DFT results

[HISS] a regular Si-O bond near the interface of amorphous HfO2 on amorphous SiO2, 1.3 Å into the amorphous SiO2 from interface 1, total charge 0, reaction: among the atoms of Si-O + HCl, a step that breaks Cl-H and forms O-H and Si-Cl (remark: one path at one site in one model; a more direct path may be much lower; more than one step, with one saddle converged; not checked against measurements): energy of the transition state relative to the neutral site alone and HCl in the gas = 3.46 eV
[DFT-HSE06] a regular Si-O bond near the interface of SiO2 on Si(001), 0.7 Å into the amorphous SiO2 from interface 1, total charge 0, reaction: among the atoms of Si-O + HCl, a step that breaks Cl-H and forms Si-Cl and O-H (remark: one path at one site in one model; a more direct path may be much lower; not checked against measurements): energy of the transition state relative to the neutral site alone and HCl in the gas = 1.70 eV